Simulation summary

At the rev-vdW-DF2 level, the band of the rock of CH3 bonded to N (mixed with the rock of CH3 bonded to C; the highest in wavenumber of 3 such; 3 modes per cell) at the reacting site after the step N-H* + Hf(NEtMe)4 → N-Hf(NEtMe)3* + HNEtMe on AlN(10-10), with one NH2 on each top Al and one H on each top N (0.9 nm² cell) (remark: not checked against measurements; the product may have lower forms) shows an out-of-plane IR intensity per cell of 4.4 km/mol.
According to rev-vdW-DF2, the band of the O-H stretch of OH bonded to Hf (one mode per cell) at the reacting site after the step Mo(CO)6 → Mo(CO)5* + CO on hydroxylated monoclinic HfO₂(-111) with terminal and bridging OH densities of 2.3 and 2.3 nm⁻² respectively (1.3 nm² cell) (remark: not checked against measurements; the product may have lower forms) has an out-of-plane IR intensity per cell of 8.0 km/mol.
At the DFT-PBEsol level, the band of the Si-H stretch of SiH bonded to three Si (3 modes per cell) at the reacting site before the step SiHCl3(g) → SiHCl2* + Cl* (at two bonded surface atoms (bare Si and bare Si)) on H-terminated Si(110) (apart from the reaction site) (1.3 nm² cell) (remark: not checked against measurements; rough, from few k-points) shows an IR intensity per cell summed over both in-plane directions of 190 km/mol.
At the DFT-PBEsol level, the band of the Si-O stretch of OH bonded to Si (mixed with the motion of the slab's own bonds; the higher in wavenumber of 2 such; one mode per cell) at the reacting site before the step O-H* + O-HfCl3* → (O)2HfCl2* + HCl (earlier: HfCl4 binds at O-H and loses Cl as HCl) on amorphous SiO₂ with 4.1 OH/nm² (1.5 nm² cell) (remark: not checked against measurements; one small patch, and a learned potential made the glass) shows an out-of-plane IR intensity per cell of 11 km/mol.
According to DFT-PBEsol, the band of the skeletal bend at N bonded to two C and Hf (mixed with the skeletal bend at Hf bonded to Ge and three N; N-C stretch of CH3 bonded to N; the highest in wavenumber of 3 such; one mode per cell) at the reacting site after the step Ge-H* + Hf(NEtMe)4 → Ge-Hf(NEtMe)3* + HNEtMe on H-terminated Ge(100)-(2×1) (one H per dimer atom) (1.3 nm² cell) (remark: not checked against measurements; the product may have lower forms) has an out-of-plane IR intensity per cell of 5.3 km/mol.
At the r2SCAN+rVV10 level, the band of the bend of CH bonded to two C and Hf (the 5th highest in wavenumber of 5 such; 3 modes per cell) at the reacting site after the step N-H* + HfCp(NMe2)3 → N-Hf(C5H5)(NMe2)2* + HNMe2 on β-Si₃N₄(0001) with surface densities of 6.0 nm⁻² for NH₂ and 6.0 nm⁻² for NH (1.5 nm² cell) (remark: not checked against measurements; the product may have lower forms) shows an out-of-plane IR intensity per cell of 26 km/mol.
At the DFT-PBEsol level, the band of the bend of OH bonded to three In (the lower in wavenumber of 2 such; one mode per cell) at the reacting site after the step O-H* + MoO2Cl2 → O-MoO2Cl* + HCl on hydroxylated bixbyite-phase In₂O₃(111) with 3.4 × 10¹⁴ bridging OH per cm² (1.8 nm² cell) (remark: not checked against measurements; noisy force constants; the product may have lower forms; rough, from few k-points) shows an IR intensity per cell summed over both in-plane directions of 350 km/mol.
At the DFT-PBEsol level, the band of the symmetric C-H stretch of CH2 bonded to C and S (one mode per cell) at the reacting site after the step EtSH → SEt* + H* (EtSH dissociates at a bond to H) on bare Ru(0001) (1.0 nm² cell) (remark: not checked against measurements; the product may have lower forms) shows an out-of-plane IR intensity per cell of 0.0 km/mol.